Calculated properties

According to r2SCAN, SrMnPF (P4/nmm) has an in-plane (ab) hole effective mass of 0.50 m_0.
According to r2SCAN, BaCoPuS3 (Cmcm) has a magnetization of 0.24 T and a spin polarization at EF of 100 %.